formula & case & theory & shortest Ag-N distance to the leaving group in the reactant geometry [angstrom] & longest silver-nitrogen distance to the departing ligand in the reactant [angstrom] & total Wiberg-Mayer bond order to the leaving ligand & q$_{Bader}$(LG), reactant (LG = leaving group) [e] & vertical electronic dissociation energy (unrelaxed fragments) [kJ/mol] \\
\hline
gas-phase reaction Ag(guan) → Ag + guan & guan: N,N'-diisopropyl-2-dimethylamidoguanidinato & PBE0-D3(BJ) & 2.247 & 2.255 & 0.65 & -0.53 & 244 \\